Calculated properties

Calculations on a surface Cu atom (bonded to 8 Cu, and to Ti of the adsorbate; level with the adsorbate-free surface's top heavy atom; one of 3 alike) beside the adsorbed product of the step Ti(NMe2)4 → Ti(NMe2)3* + NMe2* on clean Cu(100) (coverage 0.99 per nm²) with r2SCAN+rVV10 (remark: the product may have lower forms) yield a min. Cu-Cu bond distance of 2.48 Å, a longest Cu–Cu bond length of 2.57 Å and a r(Cu_surf–Ti_ads) of 2.71 Å.